Simulation summary

r²SCAN on HSE06 geometries predicts that N-site C adjacent to O in an interstitial position in beta-Si<sub>3</sub>N<sub>4</sub> (charge +2, spin 1/2, on the N site with 3 Si at a mean 1.73 Å, about C1 symmetry, nucleus: Si with 3 N at 1.70 to 1.72 Å and 1 C at 1.85 Å, 1.85 Å from the atom with the most spin) has a Voronoi spin population of the atom of -0.004 electrons.